Computed values

At the DD-PBE0 on HSE06 geometries level, F on N's site next to Mg on Ga's site in wurtzite GaN (P63mc) (charge 0, spin 1/2, about C1 symmetry, nucleus: N with 4 Ga at 1.94 to 1.96 Å, 1.96 Å from the atom with the most spin) (remark: this charge is never the stable one) shows a ¹⁴N isotropic hyperfine coupling constant of 26.2 MHz, a ¹⁴N dipolar HFCC A_dip (A∥ = A_iso + 2A_dip) of 2.88 MHz, a C_Q(¹⁴N) of -0.09 MHz and a spin density integrated over the atom's Voronoi cell of 0.064 electrons. At the r2SCAN on HSE06 geometries level, C on N's site next to Si on B's site in BN (F-43m) (charge +1, spin 1/2, about C3v symmetry, nucleus: N with 3 B at 1.57 Å and 1 Si at 1.69 Å, 2.81 Å from the atom with the most spin, mean of 3 alike) (remark: probably depends on the cell's size; in a test radical the isotropic part was over 25% off the all-electron value) shows a ¹⁴N isotropic hyperfine coupling constant of 1.70 MHz and a ¹⁴N dipolar HFCC A_dip (A∥ = A_iso + 2A_dip) of 1.46 MHz. At the DD-PBE0 on HSE06 geometries level, Mn substituting for Si in sinoite (disilicon dinitride oxide) (charge -2, spin 5/2, about C1 symmetry, nucleus: N with 2 Si at 1.64 Å and 1 Mn at 2.02 Å, 2.02 Å from the atom with the most spin) shows a ¹⁴N isotropic hyperfine coupling constant of 1.30 MHz, a ¹⁴N dipolar HFCC A_dip (A∥ = A_iso + 2A_dip) of 0.43 MHz, a C_Q(¹⁴N) of 1.33 MHz and a spin density integrated over the atom's Voronoi cell of 0.067 electrons. According to DFT-HSE06, Mg on Al's site next to Mg on Al's site in wurtzite AlN (P63mc) (charge -1, spin 1/2, about Cs symmetry, nucleus: N with 3 Al at 1.85 to 1.87 Å and 1 Mg at 2.06 Å, 3.12 Å from the atom with the most spin) has a ¹⁴N isotropic hyperfine coupling constant of 5.00 MHz, a ¹⁴N dipolar HFCC A_dip (A∥ = A_iso + 2A_dip) of 4.23 MHz, a C_Q(¹⁴N) of 0.44 MHz, a η_Q of 0.76, a spin density integrated over the atom's Voronoi cell of 0.079 electrons and a l = 0 projected spin population in the atom's PAW sphere of 0.003 electrons. At the r2SCAN on HSE06 geometries level, Cd substituting for Si in β-silicon nitride (P63/m) (charge 0, spin 1, about Cs symmetry, nucleus: N with 2 Si at 1.64 to 1.66 Å and 1 Cd at 2.03 Å, 3.41 Å from the atom with the most spin, mean of 2 alike) (remark: in a test radical the isotropic part was over 25% off the all-electron value) shows a ¹⁴N isotropic hyperfine coupling constant of 2.27 MHz and a ¹⁴N dipolar HFCC A_dip (A∥ = A_iso + 2A_dip) of 1.73 MHz. At the DD-PBE0 on HSE06 geometries level, N on O's site next to interstitial Li in monoclinic HfO2 (P21/c) (charge -1, spin 1/2, on the O site with 4 Hf at a mean 2.20 Å, about C1 symmetry, nucleus: N with 1 Li at 2.04 Å and 4 Hf at 2.13 to 2.23 Å, part of the defect, 3.95 Å from the atom with the most spin) (remark: this charge is never the stable one) shows a ¹⁴N isotropic hyperfine coupling constant of -0.88 MHz, a ¹⁴N dipolar HFCC A_dip (A∥ = A_iso + 2A_dip) of 0.09 MHz, a C_Q(¹⁴N) of 0.53 MHz and a spin density integrated over the atom's Voronoi cell of 0.002 electrons. At the PBEsol on HSE06 geometries level, the complex formed by N substituting for O and Y substituting for Zr in zircon (ZrSiO4) (charge 0, spin 1, about Cs symmetry, nucleus: N with 1 Si at 1.78 Å, 1 Zr at 2.26 Å and 1 Y at 2.69 Å, part of the defect and with the most spin) shows a ¹⁴N isotropic hyperfine coupling constant of 16.1 MHz, a ¹⁴N dipolar HFCC A_dip (A∥ = A_iso + 2A_dip) of -18.3 MHz, a C_Q(¹⁴N) of -4.61 MHz and a spin density integrated over the atom's Voronoi cell of 1.517 electrons.